{"formula": "antiparallel bilayer of H-WTe2 sliding from AbA BaB to AbA CbC stacking", "case": "sites lettered from the bottom, anions in capitals", "xc": "r2SCAN+rVV10", "remark": "not checked against measurements", "interlayer binding energy (in AbA BaB stacking) [meV/Å²]": 22.48, "sliding barrier (out of AbA BaB stacking) [meV per unit cell]": 42.39, "sliding barrier per area (out of AbA BaB stacking) [meV/Å²]": 3.904, "sliding barrier (out of AbA CbC stacking) [meV per unit cell]": 2.03, "peak interlayer shear stress (out of AbA BaB stacking) [MPa]": 705}
{"formula": "reaction MoH2Cp2(g) + 26/3 O3(g) → Mo(s) + 10 CO2(g) + 6 H2O(g)", "xc": "RPBE//rev-vdW-DF2", "remark": "this method missed its lab check, putting depositions too far uphill", "electronic reaction energy [eV]": -67.14, "reaction free energy with each gas at 1 bar (200 °C) [eV]": -70.82, "reaction free energy with each gas at 1 bar (300 °C) [eV]": -71.71, "reaction free energy with each gas at 1 bar (400 °C) [eV]": -72.58}
{"formula": "As-doped AlN (P63mc, 2.78% of N sites substituted, 1.3×10²¹ cm⁻³)", "case": "periodic array of neutral dopants, at the undoped r2SCAN lattice, no spin-orbit coupling", "xc": "HSE06 on r2SCAN geometries", "remark": "not checked against measurements", "number of free carriers per dopant in the host's bands": 0.00, "calculated band gap of the undoped host [eV]": 5.582, "calculated gap between the doped cell's filled and empty bands (at the sampled k-points) [eV]": 4.362}
{"formula": "sapphire (Al2O3)", "case": "silver at an interstitial site, charge 0, spin 1/2, about C3 symmetry, nucleus: Al with 3 O at 1.78 Å and 1 Ag at 2.17 Å, with the most spin", "xc": "DD-PBE0 on HSE06 geometries", "remark": "this charge is never the stable one; the isotropic part lacks core polarization", "isotropic ²⁷Al hyperfine coupling a [MHz]": 1340, "axial ²⁷Al hyperfine coupling b (A∥ = a + 2b) [MHz]": 37.5}
{"formula": "clean Si(100)-p(2×2) (buckled dimers) + 6.8 HBr/nm²", "case": "recoil ejection of SiHBr2 from the surface, kick along the outward normal to the group SiHBr2 as a whole, which has 1 Si-Si bond to the surface and whose Si lies 1.29 Å below the highest atom, 1.18 nm² cell at 0 K, one trajectory after a recoil of 3.642 eV", "xc": "r2SCAN molecular dynamics", "kinetic energy of the SiHBr2 along the normal (at 27.19 fs) [eV]": 3.13, "kinetic energy of the SiHBr2 along the normal (at 57.99 fs) [eV]": 2.27, "kinetic energy of the SiHBr2 along the normal (at 95.39 fs) [eV]": 1.32, "kinetic energy of the SiHBr2 along the normal (at 148.19 fs) [eV]": 0.42, "kinetic energy of the SiHBr2 along the normal (at 297.79 fs) [eV]": 0.06}
{"formula": "a-In-Zn-O (cation ratio In:Zn = 5:1)", "case": "O atom (neighbours In at 2.04 Å (which has 6 O), In at 2.09 Å (6 O), In at 2.09 Å (5 O)), defect-free, quenched sample 5", "xc": "DFT (r2SCAN)", "remark": "not checked against measurements; a learned potential made the glass", "initial-state O 1s binding-energy shift (relative to its element's mean in the defect-free film) [eV]": -0.49}
{"formula": "ReF6 + SiH2Cl2 → ReClF5 + SiH2ClF (gas-phase ligand exchange)", "xc": "transition-state theory with Eckart tunneling on ωB97M-V//ωB97X-D3(BJ)", "remark": "not checked against measurements; strong spin-orbit coupling is left out", "log10 of the reaction probability per collision (100 °C, high-pressure limit)": -20.4, "log10 of the reaction probability per collision (200 °C, high-pressure limit)": -17.3, "log10 of the reaction probability per collision (300 °C, high-pressure limit)": -15.2, "log10 of the reaction probability per collision (400 °C, high-pressure limit)": -13.8}
{"formula": "H-passivated Ge(111), one H per top Ge, with 1.6 nm⁻² O added by adsorption", "case": "removal of one surface atom as GeO(g), 1.25 nm² cell", "xc": "rev-vdW-DF2//r2SCAN+rVV10", "remark": "not checked against measurements; an upper bound", "removal energy (at the easiest site found, with any ligands taken from the surface) [eV]": 3.33}
{"formula": "near-interface N vacancy in HfO2/GaN(0001)", "case": "1.5 Å into the GaN from interface 1, the Ga face, (0001), of GaN against HfO2, at a site bonded to 4 Ga", "xc": "TASK", "remark": "one site in one model; the defect moves or rebonds away from this site; includes a wider rearrangement of the stack; not converged with the cell's size; the same calculation in HSE06 missed its lab check", "effective correlation energy U (charge +2) [eV]": -0.10}
{"formula": "an extra Co atom in amorphous SiO2 with one OH group to six Si", "case": "charge 0, mean over cells", "xc": "DFT (r2SCAN)", "remark": "not checked against measurements; the glass is a bond-switching model; a saddle is unconfirmed; a lower path may be missing", "barrier to migrate 10 Å from its lowest site [eV]": 2.20}
{"formula": "cubic Mo3Si (molybdenum silicide)", "sg": "Pm-3n, #223", "case": "ruthenium at an interstitial site", "xc": "optB86b-vdW on r2SCAN geometries", "remark": "not checked against measurements", "solution energy (against bulk Ru) [eV]": 5.73}
{"formula": "orthorhombic Lu-Ni-In compound Lu2Ni2In", "sg": "Cmmm, #65", "case": "with the a axis shorter than b", "xc": "RPBE", "remark": "not checked against measurements", "electron-phonon coupling constant λ": 0.259, "transport electron-phonon coupling constant λ_tr (along a)": 0.261, "transport electron-phonon coupling constant λ_tr (along b)": 0.243, "transport electron-phonon coupling constant λ_tr (along c)": 0.294, "logarithmic average phonon energy ω_log [meV]": 11.6}
{"formula": "cluster of 5 Mg atoms on Rh(111)", "case": "unreacted with the surface", "xc": "RPBE", "remark": "the same calculation in r2SCAN+rVV10 missed its lab check; the program warned about an electronic state", "energy of the heaped or upright form less the flat-lying form [eV]": 1.04}
{"formula": "H-free amorphous silicon oxycarbide with 9 at.% C (Si42C10O64 model)", "case": "reaction Si-C + H2S → Si-SH + H-C of one molecule with one Si-C bond, at one 1.88 Å bond picked as typical, with the attacked Si bonded to 2 O and 2 C, and the leaving C to 4 Si at angles of 87°, 109° and 139° to the bond, at the transition state", "xc": "r2SCAN+rVV10", "remark": "the glass is a bond-switching model", "imaginary wavenumber with the rest of the glass held still [cm-1]": 525, "distance from the attacked Si to the leaving C [Å]": 2.23, "distance from the attacked Si to the molecule's S [Å]": 2.51, "distance from the molecule's S to the transferred H [Å]": 1.74, "distance from the leaving C to the transferred H [Å]": 1.27}
{"formula": "adsorbate-free wurtzite-structure ZnO(10-10)", "case": "ordered monolayer of the carboxylic acid C8H8O2 (R-COOH → RCOO* + H*, R = benzyl, H* on a surface anion)", "xc": "r2SCAN+rVV10 on rev-vdW-DF2 geometries", "remark": "not checked against measurements; a small difference, which magnifies errors", "reaction energy per added molecule (on going from 2.39 to 2.98 per nm², negative if favourable) [eV]": -2.1, "reaction energy per added molecule (on going from 2.98 to 3.98 per nm², negative if favourable) [eV]": -2.0}
{"formula": "(-111) crystal plane of beta-phase ZrF4, as a surface", "case": "reaction Zr(OCH3)4* → Zr vacancy + Zr(OCH3)4(g) at a top Zr atom (originally bonded to 6 F), 1.80 nm² cell", "xc": "r2SCAN+rVV10", "remark": "not checked against measurements; a state may be metastable", "desorption energy of the etch product [eV]": 3.45}
{"formula": "amorphous In-Ga oxide (In:Ga = 1:1)", "case": "O atom (bonded to 1 In and 2 Ga; 3.41 Å from the defect) at interstitial H (charge -1; as a hydroxyl; nearest metals Ga at 2.3 Å, Ga at 2.6 Å, In at 2.6 Å, Ga at 2.7 Å and In at 2.7 Å)", "xc": "HSE06 on r2SCAN geometries", "remark": "such values missed their lab check; a learned potential made the glass; metals trap two of the electrons, and in HSE06 such forms are almost never as stable as charge +1; includes a lasting rearrangement of the glass", "quadrupole coupling C_Q of ¹⁷O [MHz]": 6.03}
{"formula": "tetragonal MgZnSe2 (magnesium zinc selenide)", "sg": "P-4m2, #115", "case": "platinum at the zinc position, an ordered alloy", "xc": "r2SCAN+rVV10", "remark": "this charge state isn't settled", "Bader charge of the Pt atom (defect charge +1) [e]": 0.20}
{"formula": "reaction SiH4* → SiH3* + H* on Si-terminated MnP-type RhSi(011) (axes b < a < c) precovered with 4.4 PF3 per nm²", "case": "1.58 nm² cell", "xc": "rev-vdW-DF2", "remark": "this method missed its lab check on clean surfaces' barriers; no saddle was found on the path", "energy of the proposed path's top above the separately adsorbed products [eV]": 0.45}
{"formula": "a-In-Ga-O (cation ratio In:Ga = 3:1)", "case": "O atom (bonded to 3 In and 1 Ga; 3.46 Å from the defect) at interstitial H (charge -1; as H on metal; nearest metals In at 1.9 Å, In at 1.9 Å, In at 2.4 Å, In at 3.1 Å and In at 3.2 Å)", "xc": "LAK on r2SCAN geometries", "remark": "such values missed their lab check; a learned potential made the glass; usually not the lowest form at this charge; the sign means little, as η is near 1", "quadrupole coupling C_Q of ¹⁷O [MHz]": 0.88}
{"formula": "Re(0001) with 1.0 O/nm² on the terrace", "case": "etch step *Re + *O → ReO(g) (the Re is an adatom, and takes O from the terrace), 1.05 nm² cell", "xc": "RPBE//r2SCAN+rVV10", "remark": "not checked against measurements", "reaction energy (to the adsorbed products, before desorption) [eV]": 0.86, "reaction energy (to the adsorbed product in its lowest form found) [eV]": 0.41}
{"formula": "gaseous TaCl(OMe)", "case": "name: chloro(methoxo)tantalum", "xc": "binary-encounter-Bethe (BEB) theory on G0W0 levels//ωB97X-D3(BJ)", "remark": "not checked against measurements; a ground state's spin is unsure; spin-contaminated", "peak total electron-impact ionization cross section [Å²]": 14.2, "electron energy at the peak of the ionization cross section [eV]": 68}
{"formula": "acid dissociation [Zr(C2H4NO2)2(OH)2(H2O)2] ⇌ [Zr(C2H4NO2)2(OH)3]⁻ + H2O + H⁺ in aqueous solution", "case": "ligand, in any protonation state: glycinate", "xc": "ωB97M-V/SMD//B3LYP-D4 with 12 explicit outer waters", "remark": "this method missed its lab check; the method's mean absolute error on like measurements is 1.6 log units", "pKa at 25 °C": 6.7, "standard Gibbs energy of reaction at 25 °C [kJ/mol]": 38.3}
{"formula": "a-In-Zn-O (cation ratio In:Zn = 1:3)", "case": "O atom (of a hydroxyl; neighbours Zn at 2.02 Å (which has 4 O), Zn at 2.06 Å (4 O), In at 2.20 Å (5 O); H at 0.990 Å; 0.99 Å from the defect) at interstitial H (charge +1; as a hydroxyl; nearest metals Zn at 2.4 Å, Zn at 2.4 Å, Zn at 2.6 Å, Zn at 2.6 Å and In at 2.6 Å), 1 eV broadening, energy scale calibrated to ZnO's measured peak", "xc": "LAK with a full core hole on r2SCAN geometries", "remark": "not checked against measurements; a learned potential made the glass", "peak cross-section of the O K-edge absorption (the only peak) [Mb]": 1.58}
{"formula": "a-In-Zn-O (cation ratio In:Zn = 1:1)", "case": "O atom (bonded to 2 In and 2 Zn; 3.23 Å from the defect) at an O vacancy with one H 4.2 Å away (charge +1; as H on metal; the missing O was bonded to 3 In and 1 Zn; the metals nearest to the vacant site are In at 2.0 Å, In at 2.3 Å, In at 2.5 Å, Zn at 2.6 Å and Zn at 2.6 Å)", "xc": "LAK on r2SCAN geometries", "remark": "such values missed their lab check; a learned potential made the glass", "quadrupole coupling C_Q of ¹⁷O [MHz]": -2.06}
{"formula": "cubic Ni-Al compound NiAl", "sg": "Pm-3m, #221", "case": "vanadium diffusion by exchange with a vacancy, on Ni's site, paired with a vacancy of Ni, rich limits set by the pure elements or spontaneous vacancies, ignoring other compounds", "xc": "DFT (r2SCAN)", "remark": "this method missed its lab check; an upper bound; diffusion in real samples may be far faster", "activation energy of diffusion with equilibrium vacancies (Ni-rich) [eV]": 3.84, "activation energy of diffusion with equilibrium vacancies (Al-rich) [eV]": 2.78}
{"formula": "[VO(H2PO4)(H2O)4]+ in water", "case": "distorted octahedral, doublet, ligand bound by 1 phosphoryl O, protonated at phosphoryl O ×2; ligand, in any protonation state: phosphate", "xc": "B3LYP-D4/C-PCM with no outer waters", "O-H bond length of the most positive H [Å]": 0.972, "zero-point energy [kJ/mol]": 374.9, "coordination number of V": 6}
{"formula": "β-Si3N4(0001) with NH2 and NH coverages of 6.0 and 6.0 nm⁻²", "case": "band of the symmetric N-H stretch of weakly hydrogen-bonded NH2 bonded to Si (one mode per cell) at the reacting site before the step N-HfCl(NH2)2* + NH3 → N-Hf(NH2)3* + HCl (earlier: HfCl4 binds at N-H and loses Cl as HCl, then NH3 replaces the grafted group's Cl with NH2, releasing HCl (twice)), 1.5 nm² cell", "xc": "rev-vdW-DF2", "remark": "not checked against measurements", "infrared intensity (per cell, field normal to the surface) [km/mol]": 1.4}
{"formula": "excess carbon atom in a-W36Si14N50", "case": "mean over cells, without zero-point energy", "xc": "PBEsol on rescaled r2SCAN geometries", "remark": "not checked against measurements; a cell of the glass isn't fully settled; the settled glass's own saddles weren't calculated, which makes the barrier unsure; a most stable site has a host atom moved to another place, and a lower one may have been missed; the glass itself settled at a site, which makes this unsure; the glass itself settled at a saddle, which makes this unsure; leaves out a cell with no converged saddle; for H in metallic glasses such barriers are mostly above the measured ones; a learned potential made the glass", "activation energy of diffusion [eV]": 3.17}
{"formula": "a-In-Ga-O (cation ratio In:Ga = 2:1)", "case": "O atom (bonded to 1 In and 2 Ga; 2.28 Å from the defect) at interstitial H (charge -1; as a hydroxyl; nearest metals In at 2.5 Å, In at 2.6 Å, In at 2.7 Å, Ga at 2.8 Å and Ga at 3.1 Å)", "xc": "HSE06 on r2SCAN geometries", "remark": "such values missed their lab check; a learned potential made the glass; metals trap two of the electrons, and in HSE06 such forms are almost never as stable as charge +1; includes a lasting rearrangement of the glass", "quadrupole coupling C_Q of ¹⁷O [MHz]": 5.64}
{"formula": "an O vacancy near the interface of ZrO2/SiO2 on Si(001)", "case": "2.7 Å into the amorphous SiO2 from interface 3, the second interface of SiO2 with ZrO2, at a site bonded to 1 Si + 1 Zr, Fermi level at the VBM of Si, against O2 molecules", "xc": "hybrid DFT (HSE06)", "remark": "one site in one model; not checked against measurements", "formation energy (charge +1) [eV]": 5.78, "formation energy (charge 0) [eV]": 6.20}
{"formula": "Si2N2O", "sg": "Cmc21", "case": "C on N's site next to N on O's site, charge +1, spin 1/2, about C1 symmetry, nucleus: N with 1 C at 1.48 Å and 2 Si at 1.71 to 1.87 Å, part of the defect and with the most spin", "xc": "hybrid DFT (HSE06)", "net p spin on the atom (in its PAW sphere) [electrons]": 0.303}